Calculated properties

| Crystal | Symmetry | Case | Functional | Remark | Result |
|---|---|---|---|---|---|
| (10-10)-oriented Mg3IrGa3Ge2 surface | P-62m | 17.7 Å thick film | r2SCAN | - | theoretical band gap 0.00 eV |
| (110)-oriented YPd2Sn surface | Fm-3m | 4.7 Å thick film | PBEsol | - | work function 3.37 eV |
| Cu2SiSe3 | Cmc21 | - | r2SCAN | - | volume 20.7 Å³ per atom |
| La4O | R-3m | Lu substituting for La (12-fold site), 1 in 28 | SOGGA | - | density of states within about 0.4 eV of the Fermi level 1.029 states/eV per atom |
| Mg2CdZn3S6 | Cm | Br substituting for S (next to 2 Cd and 2 Zn), sublattice concentration 1/12 | r2SCAN+D3(BJ) | - | substitution energy 1.90 eV |
| Pd2Sn3 | P63/mmc | - | PET-OMat-S (machine-learned potential) | without LO-TO splitting | highest zone-center phonon frequency 165 cm⁻¹ |
| Lu4Te3SO3 | C2 | - | r2SCAN | - | density 8.209 g/cm³; mean distance to the nearest neighbour 2.426 Å; lattice constant a 6.023 Å; lattice constant b 13.19 Å; lattice constant c 6.024 Å; β of the conventional cell 100.6 ° |
| Pt2SSe3 | - | sheet | PBEsol | - | electron affinity 4.39 eV |
| (101)-oriented La2Sb surface | P4/nmm | 4.1 Å thick film | r2SCAN | - | mean distance to the nearest neighbour 3.062 Å; distance between the film's outermost nuclei 2.047 Å; shortest distance between two atoms 2.988 Å |
| HfSnS4 | - | P substituting for S (next to 1 Hf and 2 Sn) in a sheet, 6.25% P substitution | HSE06 | doubtful | ionization potential 7.09 eV |
| Sc3Fe8Ga | R3m | - | LDA | - | density of states within about 0.4 eV of the Fermi level 0.977 states/eV per atom; spin polarisation near the Fermi level -1.41 %; largest spin moment on one atom 1.566 μB |
| GdPtSi | I41md | (110) surface, 4.3 Å film | PBEsol | - | surface energy 1.81 J/m² |
| HfZr3Sb2P2 | P3m1 | neutral Hf monovacancy, 32-atom host supercell | r2SCAN | - | mean outward shift of the defect site's first shell of neighbours -0.022 Å; largest shift of a host atom 0.060 Å |
| AgTl3Te2 | P21/c | - | r2SCAN | - | lattice constant a 11.22 Å; lattice constant b 7.653 Å; lattice constant c 9.910 Å; β of the conventional cell 116.1 ° |
| CsSrCl3 | P4/mbm | (100) surface, 3.9 Å film | MS1 | - | surface energy 0.25 J/m² |
| (110)-oriented B1 americium phosphide surface | - | 11.9 Å thick film | r2SCAN | - | work function 3.38 eV |
| Cd3O2S | Cc | (010) surface, 17.0 Å film | PBEsol | - | ionization potential 6.01 eV |
| germanium dioxide | I-4 | P substituting for O (site 2 of 2), sublattice concentration 1/24 | PBEsol | - | net spin moment of the cell 1 μB; largest spin moment on one atom 0.478 μB |
| HfRhNiSn | F-43m | - | PBEsol | - | elastic constant C44 67.86 GPa; Poisson's ratio (Hill average) 0.410 |
| CuAg3Pb2Te6 | P1 | - | PBEsol | - | density of states within about 0.4 eV of the Fermi level 0.498 states/eV per atom; energy of mixing from Cu2PbTe3 and Ag2PbTe3 in the Imm2 structure -0.031 meV/atom |
| (010)-oriented AuZn5 surface | P21/m | 4.0 Å thick film | HSE06 | doubtful | work function 3.75 eV |
| Mn2CoGe | F-43m | Au substituting for Co, 1 in 8 | PBEsol+DMFT | - | largest lasting moment of a d shell in the paramagnet 3.343 μB; largest instantaneous moment of a d shell 3.541 μB |
| Rb3Bi | - | (110) film, about 10 Å thick | vdW-DF3-opt1 | - | density of states within about 0.2 eV of the Fermi level 0.821 states/eV per atom |
| (010)-oriented Ag3Al5 surface | Cm | 7.3 Å thick film | r2SCAN+SOC | - | work function 4.18 eV |